DFT results

Task: estimate the r2SCAN result for Zr migration by the vacancy mechanism in PtAl2 (Fm-3m) (on Al's site, paired with a vacancy of Al) (remark: this method missed its lab check).
Answer: activation energy of diffusion at a fixed vacancy concentration 0.81 eV

Q: What does RPBE on r²SCAN geometries give for vacancy-mediated Cu diffusion in AlOs (Pm-3m) (substitutional on the Os site, paired with V_Os) (remark: the same calculation in r2SCAN missed its lab check; an upper bound)?
A: The activation energy of diffusion at a fixed vacancy concentration is 2.64 eV.

Q: What does optB86b-vdW on r²SCAN geometries give for vacancy-mediated Si diffusion in AlIr (Pm-3m) (substitutional on the Al site, paired with V_Al) (remark: the same calculation in r2SCAN missed its lab check; an upper bound)?
A: The activation energy of diffusion at a fixed vacancy concentration is 2.01 eV.

Task: estimate the optB86b-vdW on r²SCAN geometries result for vacancy-mediated Ir diffusion in HfC (Fm-3m) (substitutional on the C site, paired with V_C) (remark: the same calculation in r2SCAN missed its lab check).
Answer: activation energy of diffusion at a fixed vacancy concentration 2.98 eV

Task: estimate the RPBE on r²SCAN geometries result for Ir migration by the vacancy mechanism in MoP (P-6m2) (on P's site, paired with a vacancy of P) (remark: the same calculation in r2SCAN missed its lab check; an upper bound).
Answer: activation energy of diffusion at a fixed vacancy concentration 1.31 eV

Task: estimate the optB86b-vdW on r²SCAN geometries result for vacancy-mediated Ta diffusion in TiSi (Pnma) (Ti-site substitution plus Ti vacancy, b < c < a cell convention) (remark: the same calculation in r2SCAN missed its lab check).
Answer: activation energy of diffusion at a fixed vacancy concentration 3.76 eV

Q: What does RPBE on r²SCAN geometries give for vacancy-mediated Sn diffusion in Nb4N3 (I4/mmm) (substitutional on the Nb site, paired with V_Nb) (remark: the same calculation in r2SCAN missed its lab check)?
A: The activation energy of diffusion at a fixed vacancy concentration is 2.83 eV.

Q: What does optB86b-vdW on r²SCAN geometries give for vacancy-mediated Li diffusion in NbSi2 (P6_222) (substitutional on the Si site, paired with V_Si) (remark: the same calculation in r2SCAN missed its lab check)?
A: The activation energy of diffusion at a fixed vacancy concentration is 0.66 eV.

Task: estimate the PBEsol on r²SCAN geometries result for vacancy-mediated Y diffusion in TaN (P-6m2) (substitutional on the Ta site, paired with V_Ta) (remark: the same calculation in r2SCAN missed its lab check).
Answer: activation energy of diffusion at a fixed vacancy concentration 3.02 eV

Task: estimate the optB86b-vdW on r²SCAN geometries result for vacancy-mediated La diffusion in Al3Ru2 (I4/mmm) (substitutional on the Ru site, paired with V_Ru) (remark: the same calculation in r2SCAN missed its lab check).
Answer: activation energy of diffusion at a fixed vacancy concentration 2.22 eV

Task: estimate the optB86b-vdW on r²SCAN geometries result for vacancy-mediated Mn diffusion in Al3Ni2 (P-3m1) (substitutional on the Al site, paired with V_Al) (remark: the same calculation in r2SCAN missed its lab check; an upper bound).
Answer: activation energy of diffusion at a fixed vacancy concentration 0.66 eV

Q: What does r2SCAN give for vacancy-mediated Be diffusion in RuSi (Pm-3m) (substitutional on the Si site, paired with V_Si) (remark: this method missed its lab check; may not be converged with the cell's size)?
A: The activation energy of diffusion at a fixed vacancy concentration is 2.40 eV.